Computed values

NaC6O3N3H15Br (P31c, no. 159) was studied in derived from HSE06+D3, and from the Bethe-Salpeter equation (on r2SCAN's bands, from G0W0's gap), with any spin-orbit correction, where its lowest bright exciton energy (incl. any SOC shift) equals 6.53 eV.

Within derived from HSE06, and from the Bethe-Salpeter equation (on r2SCAN's bands, from G0W0's gap), with any spin-orbit correction, Sr3GeO5 (I4cm, no. 108) is found to have a lowest bright exciton energy (incl. any SOC shift) of 4.96 eV.